Compound, Symmetry, Case, Method, Result
AlBN2, "P3m1, #156", -, SevenNet-l3i5 (machine-learned potential), volume 8.3 Å³/atom
AuCuPb4Sn4, "C2, #5", -, DFT (PBEsol), density of states within about 0.2 eV of the Fermi level 0.442 states/eV per atom
3C-silicon carbide, -, -1.2% uniaxial strain along [001], DFT (LDA), "energy relative to the unstrained cell 1.540 meV/atom; uniaxial stress, positive in tension -3.861 GPa"
stannous chloride, -, "2D slab, on the lattice of PbCl2", HSE03, calculated band gap 2.88 eV